Computed values

- Zn2AuAg3O8 (space group P-1): r2SCAN meta-GGA hole effective mass (harmonic mean over directions) 2.558 m0
- GeSe2 (space group P41212), +3% shear strain between [100] and [001]: r2SCAN meta-GGA hole effective mass (harmonic mean over directions) 0.679 m0, median optical transition energy E_med 4.750 eV, energy relative to the unstrained structure 1.772 meV per atom, τ 0.674 GPa